First-principles data

formula & symmetry & system & theory & remark & substitution energy E_sub [eV] \\
\hline
Pt5Pd2Zn & I4/mmm & Ir substituting for Pt (next to 8 Pt and 4 Zn), 1 in 25 & r²SCAN+SOC & doubtful: it includes the strain energy of another functional's geometry & 0.38 \\